compound, space group, system, method, result
Ni6SnSe2, Cm, -, DFT-r2SCAN, lattice constant a 5.184 Å; lattice constant b 5.184 Å; lattice constant c 9.635 Å
AgRh5Se8, F-43m, -, DFT-r2SCAN, lattice constant a 10.44 Å
orthorhombic IrCuZn6, "Pmm2, no. 25", "Li_Zn (site 1 of 4), 1 in 24", DFT-r2SCAN, lattice constant a 4.257 Å; lattice constant b 5.311 Å; lattice constant c 4.745 Å; mean distance from the doped site to its 12 nearest neighbours 2.656 Å; change in volume per atom -0.282 %
Zn3Ta2O8, C2/c, "Ga substituting for Zn (site 2 of 2), 1 in 6", DFT-r2SCAN, lattice constant a 8.850 Å; lattice constant b 8.434 Å; lattice constant c 9.531 Å; mean distance from the doped site to its 4 nearest neighbours 1.890 Å; change in volume per atom 0.419 %
CrTi2MoN4, P3m1, -, DFT-PBEsol, lattice constant a 2.800 Å; lattice constant c 10.77 Å
monoclinic Sn4Ge4SSe7, "Pm, no. 6", "Br_Se (site 5 of 5), 1 in 14", r2SCAN+rVV10, lattice constant a 4.527 Å; lattice constant b 7.843 Å; lattice constant c 11.22 Å; mean distance from the doped site to its 3 nearest neighbours 2.959 Å; change in volume per atom -0.479 %
CsH, P-6m2, -, DFT-r2SCAN, lattice constant a 4.313 Å; lattice constant c 3.935 Å
palmierite-type strontium orthovanadate, -, "Mo_V, 1 in 4", DFT-r2SCAN, lattice constant a 5.671 Å; lattice constant c 20.20 Å; mean distance from the doped site to its 4 nearest neighbours 1.816 Å; change in volume per atom 2.064 %